According to PET-OMat-S (machine-learned potential), TaAlN2 (P3m1) has a lowest optical phonon frequency at Γ (imaginary shown as negative) of 163.3 cm^-1. According to r²SCAN+rVV10, As substituting for Se (site 1 of 5) in TaW3Se5Te3 (P3m1) (1 in 15) has a DOS within ~0.4 eV of EF of 0.335 states/eV per atom. At the PBEsol level, Be2Ge2P3Sb (#5) shows a VRH shear modulus G of 56.36 GPa, a modulus of elasticity (Hill average) of 136.8 GPa, a VRH Poisson's ratio of 0.213, a longitudinal acoustic velocity (polycrystalline average) of 6.114 km s⁻¹, a transverse acoustic velocity vT in polycrystalline form of 3.691 km s⁻¹ and a θD^el of 455.6 K. According to PBEsol+DMFT, LaMn4Sn4Y2 (#71) has a highest long-lived on-site d-electron moment in the paramagnetic (PM) phase of 3.656 Bohr magnetons and a largest instantaneous d-shell magnetic moment of 3.769 Bohr magnetons. At the r²SCAN level, the InNi2Np2(100) surface (#127) (t_film = 7.0 Å) (remark: not the ground state) shows a work function Φ of 3.08 eV. At the PBEsol level, the (11-20) surface of CaTlSbCl6 (P312) (10.5 Å film) shows an ionization potential (IP) of 6.66 eV. According to SevenNet-l3i5 (machine-learned potential), Cu3NiPt2 (#12) has an enthalpy of formation of -0.11 eV atom⁻¹. At the HSE06 level, MnAl6Si2 (P-62m) (remark: doubtful: it includes the strain energy of another functional's geometry) shows an enthalpy of formation of 0.14 eV atom⁻¹. At the RS-DDH level, LiN3 (#166) shows a computed largest energy gap near the Fermi level of 6.455 eV and a computed highest occupied to lowest unoccupied eigenvalue gap of 6.455 eV. According to r²SCAN, a neutral Sc vacancy (site 1 of 2) in Sc2In2GaN5 (R3m) (30-atom cell) (remark: doubtful: the moment doesn't fit the electron count, so bands are partly filled on this k-mesh) has a total spin magnetic moment of the cell of 2.694 Bohr magnetons and a largest on-site spin moment of 0.255 Bohr magnetons. At the optB88-vdW level, CdS (P42/mnm) (remark: doubtful: it includes the strain energy of another functional's geometry) shows an enthalpy of formation of -0.74 eV atom⁻¹. Experiment gives CdS (hexagonal, P63mc) a formation enthalpy of -161.9 kJ/mol. According to HSE06, a boron dopant on a nitrogen site (next to 2 Ti and 4 V) in N4Ti3V3Zr2 (#6) (1-in-8 replacement) has a DOS within ~0.4 eV of EF of 0.384 states/eV per atom.